DFT results

At the r2SCAN+rVV10 level, the band of the Si-O stretch of OH bonded to Ru and Si (one mode per cell) at the reacting site after the step O-Ru(C5H5)* + HCOOH → O-Ru(O2CH)* + CpH (earlier: RuCp2 binds at O-H and loses Cp as CpH) on Q³ α-cristobalite SiO2(101) surface (4.9 SiOH nm⁻²) (1.6 nm² cell) (remark: the product may have lower forms) shows a mean length of the bonds involved in the stretch of 1.681 angstrom and a longitudinal Cartesian force constant between the bonded atoms of 18.4 eV/Å².

At the r2SCAN+rVV10 level, the band of the symmetric C-H stretch of CH3 bonded to three Ru (3 modes per cell) at the reacting site after the step AlMe2* → AlMe* + Me* (earlier: AlMe3 monomer dissociates at its bond to Me) on bare (0001)-oriented Ru (1.0 nm² cell) (remark: one Me had left the Al atom beforehand, which the equation doesn't show; the product may have lower forms) shows a mean length of the bonds involved in the stretch of 1.116 angstrom and a longitudinal Cartesian force constant between the bonded atoms of 24.7 eV/Å².

According to r2SCAN+rVV10, the band of the O-H stretch of hydrogen-bonded OH bonded to two Hf (one mode per cell) at the reacting site after the step N-H* + SiMe3(NMe2) → N-SiMe3* + HNMe2 on aminated monoclinic HfO2(001) with surface densities of 3.8 bridging NH2/nm² and 3.8 bridging OH/nm² (1.1 nm² cell) (remark: the product may have lower forms) has a mean length of the bonds involved in the stretch of 1.000 angstrom, a longitudinal Cartesian force constant between the bonded atoms of 32.1 eV/Å² and a H···O hydrogen-bond length of 1.67 angstrom.